compound & symmetry & case & observed & method & remark & effective mass of electrons [m_0] \\
\hline
ordered Zr0.25Ti0.75O2 & P1, no. 1 & biaxially strained by -1% in the (001) plane & - & GGA-PBE & - & 0.74 \\
Cs4Cr2S5 & Cm, no. 8 & - & - & GGA-PBEsol & doubtful & 2.12 \\
BaSrSnTiO6 & Pmm2, no. 25 & - & - & GGA-PBEsol & - & 0.57 \\
HfGeSi4N8 & R3m, no. 160 & biaxially strained by -1% in the (10-10) plane & - & LDA & - & 0.38 \\
Mg2ZnO3 & P-3m1, no. 164 & - & - & LDA & - & 0.33 \\
RbAu3S2 & C2/m & - & - & GGA-PBE & - & 0.37 \\
Ga5AlAs6 & P3m1 & -2.4% biaxial strain in the (0001) plane & - & PW91 & - & 0.06 \\
Ga4SeS3 & P3m1 & +1.5% biaxial strain in the (0001) plane & - & PBE+D3(BJ) & - & 0.16 \\
trigonal magnesium arsenide & - & biaxially strained by +2% in the (10-10) plane & - & GGA-PBEsol & - & 0.25 \\
InVO4 & I41/a & on the lattice of YVO4 & - & r²SCAN & - & 1.12 \\
Cu2ScAlO4 & P-6m2, no. 187 & biaxially strained by +3% in the (11-20) plane & - & LDA & - & 0.59 \\
InAl2P2As & P3m1 & - & - & optB88-vdW & doubtful & 0.12 \\
Mg2TiGeO6 & R3, no. 146 & - & - & vdW-DF-cx & - & 1.35 \\
Ge3Si5 & Cm & +1.5% uniaxial strain along [100] & - & GFN1-xTB (tight binding) & doubtful: the gap is so narrow that the bands may be inverted & 0.29 \\
SrCaAsI & Pmm2, no. 25 & under biaxial strain of +1% in the (001) plane, other dimensions fixed & - & LAK & - & 0.31 \\
Si2N2O & Cmc21 & -1.2% biaxial strain in the (010) plane & - & GGA-PBEsol & - & 0.46 \\
ordered AlP0.25As0.5Sb0.25 & Pm, no. 6 & - & - & LDA & doubtful & 0.28 \\
fluorite ceria & - & biaxially strained by +2% in the (111) plane & - & GGA-PBEsol & doubtful & 3.40 \\
BeZn3S4 & P3m1, no. 156 & biaxially strained by -1% in the (11-20) plane & - & GGA-PBEsol & - & 0.21 \\
Sr3VO4 & Pm-3m, no. 221 & - & - & r²SCAN & - & 1.60 \\
Zr2N2S & P63/mmc & +2.25% shear strain between [1-100] and [11-20] & - & LDA & - & 0.42 \\
germanium dioxide & Fddd, no. 70 & - & - & GGA-PBEsol & - & 0.40 \\
rutile tin dioxide & - & - & electron mass 0.3 m_e (density-of-states) & LDA & - & 0.19 \\
CaAl2HfO6 & P4/mmm, no. 123 & - & - & GGA-PBEsol & - & 0.55 \\
Pb2ZrTiO6 & Pmm2 & - & - & LDA & doubtful & 0.95 \\
ordered W0.5Mo0.5O3 & - & ultrathin sheet, +1.5% uniaxial strain along the shortest lattice vector & - & PBEsol+U & - & 0.32 \\
Ge2SiN4 & P2_1/m, no. 11 & biaxially strained by -1.5% in the (001) plane & - & GGA-PBE & - & 0.34 \\
NaInO2 & C2/m & on the lattice of NaFeO2 & - & GGA-PBE & - & 0.31 \\
β-GaAlO3 & - & strained +2.25% in shear between [001] and [010] & - & GGA-PBEsol & - & 0.32 \\
HgCd5Te6 & Cm, no. 8 & - & - & r²SCAN & - & 0.07 \\
Li4ScNbN4 & P2/m, no. 10 & -2% strain applied along the [100] axis & - & GGA-PBE & - & 0.60 \\
diamond (carbon) & - & at 4 gigapascals & C (diamond, Fd-3m) at ambient pressure: electron mass 0.386 m_e (single crystal, conductivity, time-resolved cyclotron resonance) & GGA-PBEsol & - & 0.39 \\